First-principles data

* a-In–Ga–Zn–O with cation ratio In:Ga:Zn = 2:2:1, O atom (bonded to 1 In and 2 Ga at 1.85 to 2.11 Å), defect-free, quenched sample 4: r²SCAN with semicore states (remark: such values missed their lab check; a learned potential made the glass) C_Q (e²qQ/h) of ¹⁷O 3.30 MHz
* an O vacancy near the interface of amorphous SiO2 on amorphous InGaZnO4, 1.5 Å into the amorphous SiO2 from interface 2, at a site bonded to 2 Si: HISS (remark: one site in one model; one charge is only metastable; includes a wider rearrangement of the stack; the carrier is trapped on other atoms nearby; a lower state of another sort isn't counted; not converged with the cell's size; the same calculation in HSE06 missed its lab check) thermodynamic charge-state transition energy (+2/0) measured from the valence band top of amorphous InGaZnO4 4.60 eV, thermodynamic charge-state transition energy (+1/0) measured from the valence band top of amorphous InGaZnO4 3.67 eV
* coincidence interface of Cu(111) with Ru(0001), matched at 13:12 surface cells, rotated by 16.1°, Ru strained by -2.7% and -2.7%: r²SCAN+rVV10 (remark: not checked against measurements; an idealized interface) work of separation between the interfacial Cu layer and the rest of the Cu 3.85 J m⁻²
* an isolated pair of neutral Ru and Te atoms, lowest electronic state found, head-on collision, by centre-of-mass energy: scalar-relativistic MP2 (remark: not checked against measurements) r_min(E = 1 eV) 1.878 Å, r_min(E = 3 eV) 1.806 Å, r_min(E = 30 eV) 1.475 Å, r_min(E = 100 eV) 1.221 Å
* amorphous hydrogenated silicon with 10 at.% hydrogen content (simulated as H12Si108), reaction Si-Si + NH3 → Si-NH2 + H-Si of one molecule with one Si-Si bond, at one 2.49 Å bond picked for a low transition state, with the attacked Si bonded to 4 Si, and the leaving Si to 4 Si at angles of 82°, 111° and 132° to the bond: transition-state theory on r²SCAN+rVV10 (remark: not checked against measurements; a learned potential made the glass; some cells of the glass have a lower form; the highest of 2 saddles; no tunnelling or back reaction) log10(r/s⁻¹) for the per-bond rate r at 400 °C and an equilibrium gas pressure of 1 bar 1.6, log10(r/s⁻¹) for the per-bond rate r at 900 °C and an equilibrium gas pressure of 1 bar 3.3
* S on the Ni site at the (101) twin boundary in MnP-type NiSi, 0.99 solute atoms per nm²: r²SCAN (remark: not checked against measurements; a lower structure may exist) segregation energy at the most favorable site relative to the corresponding bulk NiSi site, negative if segregating -1.84 eV
* the reaction Si2Cl6* → SiCl2SiCl3* + Cl* on Si-terminated CoSi2(111) precovered with 2.7 Co per nm², 1.12 nm² cell: harmonic transition-state theory on rev-vdW-DF2 (remark: this method missed its lab check on clean surfaces' barriers; DFT didn't follow the whole path; the saddle is mainly another motion than the bond's breaking) log₁₀ of the forward rate constant k_f (s⁻¹) at 200 °C 11.8, log₁₀ of the forward rate constant k_f (s⁻¹) at 300 °C 11.9, log₁₀ of the forward rate constant k_f (s⁻¹) at 400 °C 11.9, log10 of the probability of reaction per surface impingement from the gas at 300 °C 0.0
* amorphous In-Ga-Zn oxide (In:Ga:Zn = 5:1:6), O atom (bonded to 3 In and 1 Zn; 2.44 Å from the defect) at an O vacancy holding two H (charge 0; as two H on metals; the missing O was bonded to 1 In and 3 Zn; nearest metals Zn at 1.9 Å, Zn at 1.9 Å, In at 2.1 Å, Zn at 2.2 Å and In at 3.6 Å): r²SCAN (remark: not checked against measurements; a learned potential made the glass; with the core hole its sign may differ) initial-state contribution to the O 1s binding energy shift from the average over O atoms in the defect-free film 0.10 eV, ΔE_B(O 1s, initial state) with respect to the same site in the defect-free cell -0.31 eV
* fifth transition state in the aqueous cleavage of the Si-O bond of SiF3-OSi(OH)3 (a cluster model of SiO2) by water (helped by NH3), 3 further explicit waters, etchant at 1 mol/L, associative path; at this point: Si-O breaks: ωB97M-V/SMD//B3LYP-D4 WBI of the Si–O bond to the leaving group 0.15, partial charge on the central Si from IAO population analysis 1.97 e, IAO partial charge of the leaving oxygen atom -0.88 e
* a-In–Ga–Zn–O with cation ratio In:Ga:Zn = 3:1:2, 11 O atoms (those within 4 Å of the defect) at an O vacancy holding one H (charge +1; as H on metal; the missing O was bonded to 2 In and 1 Ga; nearest metals Ga at 1.8 Å, In at 2.2 Å, In at 2.4 Å, Ga at 3.4 Å and Zn at 3.5 Å): r²SCAN (remark: not checked against measurements; a learned potential made the glass; without the cell's charged background, about 0.2 eV higher per unit of positive charge) mean initial-state ΔE_B(O 1s) relative to the same atoms with no defect 0.13 eV
* (10-10) slab in vacuum with 6 cation layers cleaved from bulk wurtzite ZnO (space group P6_3mc), 2×1 cell, with 2 × (O replaced by 2 F) on each face per 34 Å² cell: one-shot HSE06 on r²SCAN+rVV10 orbitals and geometries (remark: not checked against measurements; the k-mesh can miss a band edge) electron affinity from the bulk CBM, averaged over both surfaces 6.44 eV
* the gas-phase ion-pair formation e⁻ + HCOF → FCO⁺ + H⁻ + e⁻: r²SCAN-D4//ωB97X-D3(BJ) (remark: not checked against measurements) thermochemical threshold at 0 K 12.95 eV
* gaseous OBr2, name: oxygen dibromide: binary-encounter-Bethe (BEB) theory on Hartree-Fock orbitals with an ωB97M-V threshold (remark: not checked against measurements) electron-impact ionisation rate coefficient for Maxwellian electrons at kT = 2 eV 2.2e-16 m³/s, electron-impact ionisation rate coefficient for Maxwellian electrons at kT = 3 eV 1.9e-15 m³/s, electron-impact ionisation rate coefficient for Maxwellian electrons at kT = 5 eV 1.3e-14 m³/s, electron-impact ionisation rate coefficient for Maxwellian electrons at kT = 10 eV 6.4e-14 m³/s
* alpha-quartz silicon dioxide (P3_221), gold atom occupying a silicon lattice site, net spin 0 μB at charge -1 and 1 μB at charge -2: HSE (remark: a lower electronic state was found; one vibration describes it poorly; such values missed their lab check) mean number of phonons emitted (Huang–Rhys factor) on relaxing in charge state -1 from the charge -2 geometry 88, effective phonon energy at charge -1, -1/-2 configuration coordinate 19 meV, mean number of phonons emitted (Huang–Rhys factor) on relaxing in charge state -2 from the charge -1 geometry 100, effective phonon energy at charge -2, -1/-2 configuration coordinate 18 meV, emission linewidth at 0 K for hole capture by the -2 charge state 0.50 eV
* gaseous Ru(acac)⁺, triplet, cation of: (acetylacetonato)ruthenium: ωB97X-D3(BJ) zero-point energy correction 3.088 eV
* a-In–Ga–Zn–O with cation ratio In:Ga:Zn = 1:3:2, O atom (bonded to 2 Ga and 1 Zn at 1.83 to 1.94 Å), defect-free, quenched sample 2: HSE06 on r²SCAN geometries (remark: such values missed their lab check; a learned potential made the glass) C_Q (e²qQ/h) of ¹⁷O 5.19 MHz
* a-In–Ga–Zn–O with cation ratio In:Ga:Zn = 10:1:1, O atom (bonded to 3 In at 2.06 to 2.11 Å), defect-free, quenched sample 2: r²SCAN with semicore states (remark: such values missed their lab check; a learned potential made the glass) C_Q (e²qQ/h) of ¹⁷O 6.13 MHz
* Al(CH3)2(a) + RhCl(CO)2(a) → Al(CH3)2Cl(a) + Rh(CO)2(a) on a Rh(211) surface: harmonic transition-state theory on rev-vdW-DF2 (remark: this method missed its lab check on barriers; the barrier may be far too high, as the path may not begin at the reactant's lowest pose; only an estimate, as no saddle converged; further bonds break past the saddle) log10 of the forward rate constant in site⁻¹ s⁻¹ at 200 °C and unit coverages -2.4, log10 of the forward rate constant in site⁻¹ s⁻¹ at 300 °C and unit coverages 0.4, log10 of the forward rate constant in site⁻¹ s⁻¹ at 400 °C and unit coverages 2.4, log10 of the reverse rate coefficient in s⁻¹ per surface site at 300 °C, for unit coverages of the reacting species 0.1
* gas-phase reaction Pt(acac)2 → Pt(acac)(CH3) + CH3C(O)CHCO, acac: acetylacetonate: transition-state theory on r²SCAN-D4//PBE0-D3(BJ) with Lindemann falloff (remark: the same calculation in ωB97M-V missed its lab check on main-group rates; the saddle lies below the separated products; a bond opens before this saddle, over an unknown barrier) log10 of the upper-bound rate coefficient in s⁻¹ (300 °C, 100 Pa N2 buffer gas) -5.8
* amorphous ZrF4 (a-ZrF4), reaction Zr* + 4 F* + SiCl4(g) → Zr vacancy + ZrF3Cl(g) + SiFCl3(g) at a top Zr atom (originally bonded to 6 F), 1.39 nm² cell: RPBE//r²SCAN+rVV10 (remark: r2SCAN+rVV10 missed its lab check on which materials etch; one site of one small amorphous model) net reaction energy per atom removed 1.11 eV
* (2×1)-reconstructed Ge(100) surface with each dimer atom capped by a single H, loss peak (mostly the Ge-H stretch of GeH bonded to three Ge) in the infrared difference spectrum (after less before, reacting groups only, field normal to the surface, 20 cm-1 line width) of the step Ge-H* + HfCl4 → Ge-Cl* + HfHCl3, 1.3 nm² cell: r²SCAN+rVV10 (remark: the product may have lower forms) band position (harmonic approximation) 2057 1/cm
* gaseous ScCl2(OMe), name: dichloro(methoxo)scandium: PBE0-D3(BJ)//ωB97X-D3(BJ) (remark: not checked against measurements) vertical ionization energy 10.37 eV, adiabatic ionization energy 9.91 eV, vertical EA 1.02 eV, adiabatic electron affinity 1.23 eV, negative-ion vertical detachment energy 1.48 eV
* Ta3N5 (Cmcm), interstitial Si: HSE (remark: a further charge may be stable; a lower state may be missing; this method missed its lab check) most positive stable charge 4 e, lowest charge state that is stable 0.00 e
* HCl* → Cl* + H* on Ru(0001): optB88-vdW//rev-vdW-DF2 (remark: the same calculation in rev-vdW-DF2 missed its lab check; no saddle was found on the path) energy barrier of the proposed pathway from the adsorbed reactant 0.12 eV, E_max of the proposed path vs. gas-phase reactant -0.25 eV